Task: estimate the RPBE//r2SCAN+rVV10 result for the etch step F2(g) → F (on 1 In and 1 O) + F (on 2 In) (F2 breaking its F-F bond) on bare (111)-oriented bixbyite In2O3 surface (1.78 nm² supercell) (remark: not checked against measurements).
Answer: adsorption energy ΔE_ads of the unreacted species (more negative = more strongly bound) -0.19 eV and energy of reaction (infinitely separated reactants to product) -2.19 eV

Task: estimate the RPBE + transition-state theory with r2SCAN vibrations result for TiSi2 (space group Cmcm) (stoichiometric composition) (remark: the same calculation in r2SCAN missed its lab check on diffusion in compounds; leaves out a mechanism that could be faster; a lower path may exist).
Answer: diffusion activation energy Q of Si along [010] for net transport, not tracer diffusion, at 300 °C 2.43 eV, log₁₀ of the b-axis Si diffusivity for net mass transport (not the tracer diffusivity) in cm²/s at 100 °C -33.3, log₁₀ of the b-axis Si diffusivity for net mass transport (not the tracer diffusivity) in cm²/s at 300 °C -21.9 and log₁₀ of the b-axis Si diffusivity for net mass transport (not the tracer diffusivity) in cm²/s at 400 °C -18.7

Q: What does r2SCAN-D4/SMD//B3LYP-D4 give for silicon–hydrogen bond hydrolysis in SiF3-H by liquid water (microsolvated by 3 additional waters, in pure water, associative channel) (remark: this method missed its lab check; in ωB97M-V/SMD it lies below a neighboring minimum, so is no barrier from that side)?
A: The ΔG of TS2 vs. separated reactants (H transfer, 25 °C) is -5.8 kJ mol⁻¹.

Q: What does DFT (PBEsol) give for Σ11 (113)[1-10] symmetric tilt grain boundary of CaF2-structured CoSi2 with substitutional Ni on Si sites (solute coverage 1.07 atoms/nm²) (remark: not checked against measurements)?
A: The E_seg (best site, relative to the matching site in bulk CoSi2, negative if bound) is -1.42 eV.